Formula, Space group, System, measured, Theory, Remark, Enthalpy of formation [eV per atom]
indium monosulfide, P6_3/mmc, started as P63/mmc, InS (Pnnm): formation enthalpy = -32 kcal/mol (298 K), PBE+D3(BJ), -, -0.6
PbHgTe2, P3m1, -, -, DFT-LDA, -, -0.1
ScB5N6, P3m1, -, -, r²SCAN+D3(BJ), -, -0.8
Co2Sc2N3Cl3, P-6m2, -, -, SevenNet-l3i5 (machine-learned potential), not the ground state, -0.7
MoZrS4, P2/m, -, -, DFT-LDA, doubtful: it includes the strain energy of another functional's geometry, -1.1
SbB2N3, Cmc2_1, -, -, SevenNet-l3i5 (machine-learned potential), -, -0.4
AlGa2LuO6, R3, -, -, DFT (PBEsol), -, -2.6
CoRu2Ta, P4/mmm, -, -, MACE-MPA-0 (machine-learned potential), -, -0.2
GeHf2N4, R3m, -, -, r2SCAN meta-GGA, doubtful: it includes the strain energy of another functional's geometry, -1.1
alpha′-FeCo, -, -, -, DFT (PBEsol), -, 0.0
Cd2MgS2Se, P3m1, -, -, DFT (PBEsol), -, -0.8
Cd4Se3Te, R-3m, -, -, TPSS, doubtful: it includes the strain energy of another functional's geometry, -0.4
MoNbTaC3, Imm2, -, -, DFT (PBE), doubtful: it includes the strain energy of another functional's geometry, -0.4
AlInO3, C2/m, -, -, rSCAN, -, -2.5
MgCdW2O6, Pmn21, -, -, SCAN, doubtful: it includes the strain energy of another functional's geometry, -1.9
HfSnO4, Cmmm, -, -, DFT (PBE), -, -2.5